{"formula": "wurtzite GaN doped with 29.2% Sc on the cation sites", "case": "stress-free, one quasi-random Ga34Sc14N48 cell, single domain", "xc": "DFT (LDA)", "remark": "not checked against measurements", "piezoelectric stress coefficient e33 [C/m²]": 1.64, "piezoelectric stress coefficient e31 [C/m²]": -0.56, "piezoelectric stress coefficient e15 [C/m²]": -0.29, "substrate-clamped piezoelectric coefficient (e31,f) [C/m²]": -1.38}
{"formula": "polar orthorhombic (Pca21) ZrO2 with Ba on 3.12% of the cation sites and compensating vacancies on 1.56% of the O sites", "case": "stress-free, one quasi-random Zr31BaO63 cell, single domain, axis 1 the long one and 3 along the polarization as counted from fluorite", "xc": "DFT (LDA)", "remark": "not checked against measurements", "piezoelectric stress coefficient e33 [C/m²]": -1.80, "piezoelectric stress coefficient e31 [C/m²]": -1.17, "piezoelectric stress coefficient e32 [C/m²]": -1.91, "piezoelectric stress coefficient e15 [C/m²]": -0.17, "piezoelectric stress coefficient e24 [C/m²]": 0.69}
{"formula": "Ca and Zr co-doped wurtzite GaN (12.5% and 12.5% of cation sites, respectively)", "case": "stress-free, one quasi-random Ga36Ca6Zr6N48 cell, single domain", "xc": "DFT-HSE06", "remark": "not checked against measurements", "piezoelectric stress coefficient e33 [C/m²]": 1.37, "piezoelectric stress coefficient e31 [C/m²]": -0.46, "piezoelectric stress coefficient e15 [C/m²]": -0.25, "substrate-clamped piezoelectric coefficient (e31,f) [C/m²]": -1.06}
{"formula": "ZrO2, polar orthorhombic Pca21 structure, O sublattice 3.12% vacant with no charge compensation", "case": "stress-free, Zr32O62 cell, single domain, axis 1 the long one and 3 along the polarization as counted from fluorite", "xc": "DFT-PBEsol", "remark": "not checked against measurements", "piezoelectric stress coefficient e33 [C/m²]": -1.91, "piezoelectric stress coefficient e31 [C/m²]": -1.37, "piezoelectric stress coefficient e32 [C/m²]": -1.72, "piezoelectric stress coefficient e15 [C/m²]": -0.23, "piezoelectric stress coefficient e24 [C/m²]": 0.76}
{"formula": "polar orthorhombic HfO2 with Ti substituting for 12.5% of the cations", "case": "(111) film at +2% biaxial strain, one quasi-random Hf28Ti4O64 cell, single domain, axis 1 the long one and 3 along the polarization as counted from fluorite", "xc": "DFT-r2SCAN", "remark": "not checked against measurements", "piezoelectric stress coefficient e33 [C/m²]": -4.04, "piezoelectric stress coefficient e31 [C/m²]": -6.65, "piezoelectric stress coefficient e32 [C/m²]": -3.79, "piezoelectric stress coefficient e15 [C/m²]": -0.80, "piezoelectric stress coefficient e24 [C/m²]": 0.44}
{"formula": "Zn and Zr co-doped wurtzite Al0.75Sc0.25N (8.33% and 8.33% of cation sites, respectively)", "case": "stress-free, one quasi-random Al28Sc12Zr4Zn4N48 cell, single domain", "xc": "r²SCAN+rVV10", "remark": "not checked against measurements", "piezoelectric stress coefficient e33 [C/m²]": 2.60, "piezoelectric stress coefficient e31 [C/m²]": -0.72, "piezoelectric stress coefficient e15 [C/m²]": -0.29, "substrate-clamped piezoelectric coefficient (e31,f) [C/m²]": -2.39}
{"formula": "wurtzite GaN with silicon substituted on 12.5% of cation sites and a compensating cation-vacancy concentration of 4.17% of cation sites", "case": "stress-free, one quasi-random Ga40Si6N48 cell, single domain", "xc": "DFT-r2SCAN", "remark": "not checked against measurements", "piezoelectric stress coefficient e33 [C/m²]": 0.75, "piezoelectric stress coefficient e31 [C/m²]": -0.36, "piezoelectric stress coefficient e15 [C/m²]": -0.28, "substrate-clamped piezoelectric coefficient (e31,f) [C/m²]": -0.54}
{"formula": "polar orthorhombic (space group No. 29) ZrO2 with Sn on 6.25% of cation sites and uncompensated V_O on 1.56% of the O sublattice", "case": "stress-free, one quasi-random Zr30Sn2O63 cell, single domain, axis 1 the long one and 3 along the polarization as counted from fluorite", "xc": "DFT (LDA)", "remark": "not checked against measurements", "piezoelectric stress coefficient e33 [C/m²]": -1.75, "piezoelectric stress coefficient e31 [C/m²]": -1.43, "piezoelectric stress coefficient e32 [C/m²]": -1.90, "piezoelectric stress coefficient e15 [C/m²]": -0.23, "piezoelectric stress coefficient e24 [C/m²]": 0.73}
{"formula": "Ca and Hf co-doped wurtzite AlN (8.33% and 8.33% of cation sites, respectively)", "case": "(0001) film at +1% biaxial strain, one quasi-random Al40Ca4Hf4N48 cell, single domain", "xc": "DFT (LDA)", "remark": "not checked against measurements", "piezoelectric stress coefficient e33 [C/m²]": 2.19, "piezoelectric stress coefficient e31 [C/m²]": -0.67, "piezoelectric stress coefficient e15 [C/m²]": -0.31, "substrate-clamped piezoelectric coefficient (e31,f) [C/m²]": -1.73}
{"formula": "Zn and Si co-doped wurtzite AlN (12.5% and 12.5% of cation sites, respectively)", "case": "stress-free, one quasi-random Al36Zn6Si6N48 cell, single domain", "xc": "r²SCAN+rVV10", "remark": "not checked against measurements", "piezoelectric stress coefficient e33 [C/m²]": 1.27, "piezoelectric stress coefficient e31 [C/m²]": -0.55, "piezoelectric stress coefficient e15 [C/m²]": -0.32, "substrate-clamped piezoelectric coefficient (e31,f) [C/m²]": -0.91}
{"formula": "Mg and Ti co-doped wurtzite GaN (16.7% and 16.7% of cation sites, respectively)", "case": "(0001) film at -2% biaxial strain, one quasi-random Ga32Mg8Ti8N48 cell, single domain", "xc": "DFT-PBEsol", "remark": "not checked against measurements", "piezoelectric stress coefficient e33 [C/m²]": 0.72, "piezoelectric stress coefficient e31 [C/m²]": -0.59, "piezoelectric stress coefficient e15 [C/m²]": -0.35, "substrate-clamped piezoelectric coefficient (e31,f) [C/m²]": -0.85}
{"formula": "wurtzite AlN with Ca on 4.17% of the cation sites and O on 4.17% of the anion sites", "case": "stress-free, one quasi-random Al46Ca2N46O2 cell, single domain", "xc": "DFT-HSE06", "remark": "not checked against measurements", "piezoelectric stress coefficient e33 [C/m²]": 1.62, "piezoelectric stress coefficient e31 [C/m²]": -0.62, "piezoelectric stress coefficient e15 [C/m²]": -0.34, "substrate-clamped piezoelectric coefficient (e31,f) [C/m²]": -1.15}
{"formula": "Mg and W co-doped wurtzite AlN (12.5% and 4.17% of cation sites, respectively)", "case": "stress-free, one quasi-random Al40Mg6W2N48 cell, single domain", "xc": "DFT (LDA)", "remark": "not checked against measurements", "piezoelectric stress coefficient e33 [C/m²]": 2.06, "piezoelectric stress coefficient e31 [C/m²]": -0.67, "piezoelectric stress coefficient e15 [C/m²]": -0.32, "substrate-clamped piezoelectric coefficient (e31,f) [C/m²]": -1.53}
{"formula": "wurtzite Al0.75Sc0.25N with silicon substituted on 6.25% of cation sites and a compensating cation-vacancy concentration of 2.08% of cation sites", "case": "(0001) film at +2% biaxial strain, one quasi-random Al32Sc12Si3N48 cell, single domain", "xc": "DFT (LDA)", "remark": "not checked against measurements", "piezoelectric stress coefficient e33 [C/m²]": 3.30, "piezoelectric stress coefficient e31 [C/m²]": -0.57, "piezoelectric stress coefficient e15 [C/m²]": -0.16, "substrate-clamped piezoelectric coefficient (e31,f) [C/m²]": -3.01}
{"formula": "wurtzite Al0.67Sc0.33N with Be on 4.17% of the cation sites and O on 4.17% of the anion sites", "case": "stress-free, one quasi-random Al30Sc16Be2N46O2 cell, single domain", "xc": "r²SCAN+rVV10", "remark": "not checked against measurements", "piezoelectric stress coefficient e33 [C/m²]": 2.62, "piezoelectric stress coefficient e31 [C/m²]": -0.66, "piezoelectric stress coefficient e15 [C/m²]": -0.22, "substrate-clamped piezoelectric coefficient (e31,f) [C/m²]": -2.29}
{"formula": "polar orthorhombic (Pca21) ZrO2 with Gd on 3.12% of the cation sites, Sc on 3.12% of the cation sites and compensating vacancies on 1.56% of the O sites", "case": "stress-free, one quasi-random Zr30GdScO63 cell, single domain, axis 1 the long one and 3 along the polarization as counted from fluorite", "xc": "DFT (LDA)", "remark": "not checked against measurements", "piezoelectric stress coefficient e33 [C/m²]": -1.63, "piezoelectric stress coefficient e31 [C/m²]": -0.89, "piezoelectric stress coefficient e32 [C/m²]": -1.52, "piezoelectric stress coefficient e15 [C/m²]": -0.12, "piezoelectric stress coefficient e24 [C/m²]": 0.80}
{"formula": "Ca and Zr co-doped wurtzite AlN (4.17% and 4.17% of cation sites, respectively)", "case": "stress-free, one quasi-random Al44Ca2Zr2N48 cell, single domain", "xc": "DFT (LDA)", "remark": "not checked against measurements", "piezoelectric stress coefficient e33 [C/m²]": 1.89, "piezoelectric stress coefficient e31 [C/m²]": -0.69, "piezoelectric stress coefficient e15 [C/m²]": -0.37, "substrate-clamped piezoelectric coefficient (e31,f) [C/m²]": -1.43}
{"formula": "wurtzite ZnO doped with 16.7% Mg on the cation sites", "case": "(0001) film at -2% biaxial strain, one quasi-random Zn40Mg8O48 cell, single domain", "xc": "DFT-r2SCAN", "remark": "not checked against measurements", "piezoelectric stress coefficient e33 [C/m²]": 1.06, "piezoelectric stress coefficient e31 [C/m²]": -0.75, "piezoelectric stress coefficient e15 [C/m²]": -0.57, "substrate-clamped piezoelectric coefficient (e31,f) [C/m²]": -1.25}
{"formula": "wurtzite GaN doped with 41.7% Y on the cation sites", "case": "stress-free, one quasi-random Ga28Y20N48 cell, single domain", "xc": "r²SCAN+rVV10", "remark": "not checked against measurements", "piezoelectric stress coefficient e33 [C/m²]": 2.07, "piezoelectric stress coefficient e31 [C/m²]": -0.67, "piezoelectric stress coefficient e15 [C/m²]": -0.37, "substrate-clamped piezoelectric coefficient (e31,f) [C/m²]": -1.99}
{"formula": "wurtzite GaN doped with 20.8% B on the cation sites", "case": "stress-free, one quasi-random Ga38B10N48 cell, single domain", "xc": "DFT (LDA)", "remark": "not checked against measurements; functionals disagree widely", "piezoelectric stress coefficient e33 [C/m²]": -0.73}
{"formula": "wurtzite GaN with Gd on 33.3% of the cation sites", "case": "stress-free, one quasi-random Ga32Gd16N48 cell, single domain", "xc": "DFT-r2SCAN", "remark": "not checked against measurements", "piezoelectric stress coefficient e33 [C/m²]": 1.51, "piezoelectric stress coefficient e31 [C/m²]": -0.64, "piezoelectric stress coefficient e15 [C/m²]": -0.35, "substrate-clamped piezoelectric coefficient (e31,f) [C/m²]": -1.41}
{"formula": "wurtzite AlN doped with 2.08% B on the cation sites", "case": "stress-free, one quasi-random Al47BN48 cell, single domain", "xc": "r²SCAN+rVV10", "remark": "not checked against measurements", "piezoelectric stress coefficient e33 [C/m²]": 1.49, "piezoelectric stress coefficient e31 [C/m²]": -0.59, "piezoelectric stress coefficient e15 [C/m²]": -0.29, "substrate-clamped piezoelectric coefficient (e31,f) [C/m²]": -1.00}
{"formula": "polar orthorhombic (Pca21) Hf0.5Zr0.5O2 with Gd on 6.25% of the cation sites and compensating vacancies on 1.56% of the O sites", "case": "(111) film at +2% biaxial strain, one quasi-random Hf15Zr15Gd2O63 cell, single domain, axis 1 the long one and 3 along the polarization as counted from fluorite", "xc": "DFT-r2SCAN", "remark": "not checked against measurements", "piezoelectric stress coefficient e33 [C/m²]": -1.47, "piezoelectric stress coefficient e31 [C/m²]": -2.85, "piezoelectric stress coefficient e32 [C/m²]": -2.12, "piezoelectric stress coefficient e15 [C/m²]": -0.45, "piezoelectric stress coefficient e24 [C/m²]": 0.67}
{"formula": "polar orthorhombic (Pca21) ZrO2 with Er on 6.25% of the cation sites and compensating vacancies on 1.56% of the O sites", "case": "(001) film at 0% biaxial strain, one quasi-random Zr30Er2O63 cell, single domain, axis 1 the long one and 3 along the polarization as counted from fluorite", "xc": "DFT-PBEsol", "remark": "not checked against measurements", "piezoelectric stress coefficient e33 [C/m²]": -1.37, "piezoelectric stress coefficient e31 [C/m²]": -1.14, "piezoelectric stress coefficient e32 [C/m²]": -1.63, "piezoelectric stress coefficient e15 [C/m²]": -0.18, "piezoelectric stress coefficient e24 [C/m²]": 0.75}